At the r2SCAN meta-GGA level, YScIrPd (F-43m) shows a states at the Fermi level per eV per atom of its element (Y 4d) of 0.43, a states at the Fermi level per eV per atom of its element (Sc 3d) of 0.44, a states at the Fermi level per eV per atom of its element (Ir 5d) of 0.25 and a states at the Fermi level per eV per atom of its element (Pd 4d) of 0.20. At the r2SCAN meta-GGA level, YTiGe (I4/mmm) shows an interband ε2 (0.5 eV) of 23, an interband ε2 (0.75 eV) of 23, an interband ε2 (1 eV) of 19, an interband ε2 (1.25 eV) of 15, an interband ε2 (1.5 eV) of 16 and an interband ε2 (2 eV) of 19. According to r2SCAN meta-GGA, LaAlF₆ (lanthanum aluminum fluoride) (Fm-3m) has an electron density of states mass of 28 m_e, an effective density of conduction states at 300 K of 3.8e+21 per cm³, a distance to the next conduction band of 0.12 eV, a hole mass of 6.2 m_e, a hole density of states mass of 24 m_e and an effective density of valence states at 300 K of 3e+21 per cm³. At the r2SCAN meta-GGA level, CuAu₂ZnGa intermetallic (P2₁/m) shows a reflectance (450 nm) of 67 %, a reflectance (550 nm) of 70 %, a reflectance (633 nm) of 73 % and a reflectance (650 nm) of 74 %. At the r2SCAN meta-GGA level, Hf₃Co₂Ni intermetallic (Cmmm) shows a site moments (Ni) of 0.35 μB. At the r2SCAN + spin-orbit coupling level, CrBr2 (C2/m) shows a magnetic anisotropy constant of 0.51 MJ/m³ and a magnetic anisotropy energy of 0.26 meV per magnetic atom. At the r2SCAN meta-GGA level, VSbS₂ (C2/c) shows an elastic constant (C11) of 190 GPa, an elastic constant (C12) of 33.3 GPa, an elastic constant (C13) of 50.4 GPa, an elastic constant (C22) of 122 GPa, an elastic constant (C23) of 32.3 GPa and an elastic constant (C33) of 108 GPa. According to r2SCAN+rVV10, SrMnBi2 (I4/mmm) has a bulk modulus of 39 GPa.